{"formula": "Y2Fe2CSi2", "sg": "C2/m", "case": "at 6 GPa", "xc": "PBEsol", "lowest Γ-point phonon frequency excluding acoustic modes (imaginary reported as negative) [cm⁻¹]": 156.9}
{"formula": "tetragonal NbRhIr₂", "sg": "P4/mmm", "xc": "SevenNet-l3i5 (machine-learned potential)", "lowest Γ-point phonon frequency excluding acoustic modes (imaginary reported as negative) [cm⁻¹]": 84.31}
{"formula": "La2Ni2SiP", "sg": "P-6m2", "xc": "PBEsol", "lowest Γ-point phonon frequency excluding acoustic modes (imaginary reported as negative) [cm⁻¹]": 84.15, "basal-plane ρ_e-ph at 300 K [μΩ cm]": 31.82, "300 K lattice-scattering resistivity along c [μΩ cm]": 510.8, "λ_ep": 0.326, "electron MFP at 300 K [nm]": 5.647}
{"formula": "cubic TiRuCoGa", "sg": "F4̄3m", "case": "at 4 GPa", "xc": "HSE06", "lowest Γ-point phonon frequency excluding acoustic modes (imaginary reported as negative) [cm⁻¹]": 239.5}